Simulation summary

Within HSE06 on r2SCAN geometries, an O atom (neighbours Zn at 1.95 Å (which has 4 O), Zn at 1.95 Å (4 O), Zn at 2.02 Å (4 O), Zn at 2.04 Å (4 O); 3.45 Å from the defect) at an O vacancy (charge 0; the missing O was bonded to 1 In, 1 Ga and 1 Zn; nearest metals Zn at 1.4 Å, Ga at 1.7 Å, In at 1.9 Å, Zn at 2.8 Å and Zn at 3.4 Å) in amorphous InGaZnO4 of low density (5.53 g/cm³) (remark: such values missed their lab check; a learned potential made the glass) is found to have a quadrupole coupling C_Q of ¹⁷O of 3.31 MHz and a field-gradient asymmetry η of 0.47.